First-principles data

r²SCAN run on Sc5Se4S (space group No. 87), (100) slab, 8.5 Å slab finished: mean nearest-neighbour distance = 2.581 Å, separation of the film's two opposite outermost atomic planes = 7.963 Å, minimum interatomic distance = 2.527 Å
r²SCAN run on Pt8Ge (space group I4/mmm), (001) surface, 4.0 Å film finished: mean nearest-neighbour distance = 2.689 Å, separation of the film's two opposite outermost atomic planes = 2.143 Å, minimum interatomic distance = 2.677 Å
GGA-PBEsol run on Mg3Y2Co2 (space group No. 65), (100) slab, 5.6 Å slab finished: mean nearest-neighbour distance = 2.619 Å, separation of the film's two opposite outermost atomic planes = 4.104 Å, minimum interatomic distance = 2.214 Å
r²SCAN run on ScZrS (space group No. 129), (100) slab, 5.4 Å slab finished: mean nearest-neighbour distance = 2.512 Å, separation of the film's two opposite outermost atomic planes = 3.886 Å, minimum interatomic distance = 2.458 Å
r²SCAN run on YZrB4 (space group P6/mmm), (11-20) surface, 6.4 Å film finished: mean nearest-neighbour distance = 2.012 Å, separation of the film's two opposite outermost atomic planes = 5.395 Å, minimum interatomic distance = 1.690 Å
r²SCAN run on TiAl12 (space group No. 204), (001) slab, 11.4 Å slab finished: mean nearest-neighbour distance = 2.715 Å, separation of the film's two opposite outermost atomic planes = 10.04 Å, minimum interatomic distance = 2.646 Å
r²SCAN run on SrAu2SnSe4 (space group I222), (010) surface, 7.9 Å film finished: mean nearest-neighbour distance = 2.540 Å, separation of the film's two opposite outermost atomic planes = 7.239 Å, minimum interatomic distance = 2.437 Å
HSE run on CaAlSiN3 (space group No. 4), (100) slab, 4.9 Å slab finished: mean nearest-neighbour distance = 1.861 Å, separation of the film's two opposite outermost atomic planes = 3.826 Å, minimum interatomic distance = 1.722 Å
GGA-PBEsol run on Ag3AuSe2 (space group No. 155), (10-10) slab, 6.3 Å slab finished: mean nearest-neighbour distance = 2.520 Å, separation of the film's two opposite outermost atomic planes = 5.169 Å, minimum interatomic distance = 2.445 Å
r²SCAN run on L12 TiAl3 (space group No. 221), (111) slab, 4.6 Å slab finished: mean nearest-neighbour distance = 2.721 Å, separation of the film's two opposite outermost atomic planes = 2.614 Å, minimum interatomic distance = 2.708 Å
r²SCAN run on Ta3W3Mo (space group No. 160), (11-20) slab, 11.3 Å slab finished: mean nearest-neighbour distance = 2.715 Å, separation of the film's two opposite outermost atomic planes = 9.148 Å, minimum interatomic distance = 2.670 Å
r²SCAN run on Sr2IrNiO6 (space group No. 87), (100) slab, 5.5 Å slab finished: mean nearest-neighbour distance = 1.976 Å, separation of the film's two opposite outermost atomic planes = 4.897 Å, minimum interatomic distance = 1.773 Å
GGA-PBEsol run on HfN, slab model of the (11-20) surface, approx. thickness 8 Å, Mo instead of the outermost Hf finished: mean nearest-neighbour distance = 2.108 Å, geometric thickness (center to center of the outermost atoms) = 6.164 Å, minimum distance d_min from a substitution site to any atom in the rest of the slab = 2.056 Å
r²SCAN run on RbFeO6I (space group P312), (11-20) surface, 7.5 Å film finished: mean nearest-neighbour distance = 1.922 Å, separation of the film's two opposite outermost atomic planes = 8.035 Å, minimum interatomic distance = 1.608 Å
r²SCAN run on Nb2Rh (space group I4/mcm), (100) surface, 9.3 Å film finished: mean nearest-neighbour distance = 2.620 Å, separation of the film's two opposite outermost atomic planes = 7.529 Å, minimum interatomic distance = 2.566 Å
r²SCAN run on In3Ga2P5 (space group No. 5), (100) slab, 9.0 Å slab finished: mean nearest-neighbour distance = 2.422 Å, separation of the film's two opposite outermost atomic planes = 9.185 Å, minimum interatomic distance = 2.231 Å
GGA-PBEsol run on CrGe2 (space group Pnma), (001) surface, 4.1 Å film finished: mean nearest-neighbour distance = 2.433 Å, separation of the film's two opposite outermost atomic planes = 2.361 Å, minimum interatomic distance = 2.408 Å
r²SCAN run on Rh2Sn (space group Pnma), (001) surface, 16.0 Å film finished: mean nearest-neighbour distance = 2.649 Å, separation of the film's two opposite outermost atomic planes = 14.59 Å, minimum interatomic distance = 2.517 Å
r²SCAN run on Pt5In2 (space group Cccm), (110) surface, 11.9 Å film finished: mean nearest-neighbour distance = 2.724 Å, separation of the film's two opposite outermost atomic planes = 10.63 Å, minimum interatomic distance = 2.690 Å
GGA-PBEsol run on Ni3P, slab model of the (001) surface, approx. thickness 10 Å, Cu instead of the outermost Ni finished: mean nearest-neighbour distance = 2.229 Å, geometric thickness (center to center of the outermost atoms) = 8.854 Å, minimum distance d_min from a substitution site to any atom in the rest of the slab = 2.263 Å
r²SCAN run on CsClF6 (space group No. 166), (11-20) slab, 8.6 Å slab finished: mean nearest-neighbour distance = 1.964 Å, separation of the film's two opposite outermost atomic planes = 8.299 Å, minimum interatomic distance = 1.769 Å
r²SCAN run on MgIn2 (space group No. 189), (10-10) slab, 14.5 Å slab finished: mean nearest-neighbour distance = 3.077 Å, separation of the film's two opposite outermost atomic planes = 13.18 Å, minimum interatomic distance = 2.985 Å
r²SCAN run on LaCu2Zn4 (space group No. 139), (101) slab, 4.0 Å slab finished: mean nearest-neighbour distance = 2.581 Å, separation of the film's two opposite outermost atomic planes = 2.775 Å, minimum interatomic distance = 2.488 Å
r²SCAN run on TiMoN2 (space group P-3m1), (10-10) surface, 4.9 Å film finished: mean nearest-neighbour distance = 2.037 Å, separation of the film's two opposite outermost atomic planes = 3.696 Å, minimum interatomic distance = 1.949 Å
r²SCAN run on Mg6In8Ga (space group No. 148), (0001) slab, 12.2 Å slab finished: mean nearest-neighbour distance = 2.991 Å, separation of the film's two opposite outermost atomic planes = 10.02 Å
GGA-PBEsol run on Y2C, (10-11) film, about 9 Å thick, with Sc for the outermost Y finished: mean nearest-neighbour distance = 2.312 Å, geometric thickness (center to center of the outermost atoms) = 6.966 Å, minimum distance d_min from a substitution site to any atom in the rest of the slab = 2.188 Å
r²SCAN run on Zr2Ti2CrN5 (space group I4/mmm), (110) surface, 6.6 Å film finished: mean nearest-neighbour distance = 2.106 Å, separation of the film's two opposite outermost atomic planes = 4.597 Å, minimum interatomic distance = 1.976 Å
r²SCAN run on NiAgCu3 (space group No. 160), (11-20) slab, 3.9 Å slab finished: mean nearest-neighbour distance = 2.438 Å, separation of the film's two opposite outermost atomic planes = 2.998 Å, minimum interatomic distance = 2.236 Å
GGA-PBEsol run on La3Co3Sb (space group No. 176), (0001) slab, 6.4 Å slab finished: mean nearest-neighbour distance = 2.338 Å, separation of the film's two opposite outermost atomic planes = 4.385 Å, minimum interatomic distance = 2.091 Å
GGA-PBEsol run on LiTiFePt (space group F-43m), (110) surface, 6.2 Å film finished: mean nearest-neighbour distance = 2.501 Å, separation of the film's two opposite outermost atomic planes = 5.972 Å, minimum interatomic distance = 2.432 Å
r²SCAN run on YPt2Al (space group No. 194), (10-10) slab, 3.7 Å slab finished: mean nearest-neighbour distance = 2.586 Å, separation of the film's two opposite outermost atomic planes = 2.535 Å, minimum interatomic distance = 2.568 Å
r²SCAN run on Hg3ZnTe4 (space group I-42m), (100) surface, 12.8 Å film finished: mean nearest-neighbour distance = 2.799 Å, separation of the film's two opposite outermost atomic planes = 13.28 Å, minimum interatomic distance = 2.647 Å